Simulation summary

At the rVV10+SOC level, TiVTaS6 (P3m1) (on the lattice of TiSnTaS6) shows a density of states within about 0.2 eV of the Fermi level of 0.524 states/eV per atom, a largest spin moment on one atom of 1.184 μB and a largest orbital moment on one atom, in size of 0.019 μB.
At the PET-OMAD-S (machine-learned potential) level, SnCd3Se4 (Pm-3m) shows a transverse speed of sound in a polycrystal of 1.988 km/s and an elastic Debye temperature of 232.2 K.